Simulation summary

optB88-vdW//r2SCAN+rVV10 run on bare W(110), Mo(CO)6 adsorbed on a full inhibitor layer of trimethylamine (bound by NMe3 → C3H8N* + ½ H2; 3.4 per nm²), 1.48 nm² cell (remark: not checked against measurements) finished: E_ads of the molecule (negative = bound) = -0.58 eV
r²SCAN run on amorphous InGaZnO4 (cooled at 3 K/ps), In atom (bonded to 6 O; 3.90 Å from the defect) (the higher in shift of 2 such) at an O vacancy holding one H (charge -1; as H on metal; the missing O was bonded to 1 In, 1 Ga and 1 Zn; nearest metals In at 1.7 Å, Ga at 1.8 Å, Zn at 2.1 Å, Zn at 2.8 Å and Ga at 3.1 Å) (remark: not checked against measurements; a learned potential made the glass; metals trap two of the electrons, and in HSE06 such forms are almost never as stable as charge +1; without the cell's charged background, about 0.2 eV higher per unit of positive charge; with the core hole its sign may differ) finished: initial-state indium 1s core-electron binding energy minus its mean value in the film without defects = -0.05 eV, In 1s binding energy shift in the initial-state approximation, relative to the same atom without the defect = -0.13 eV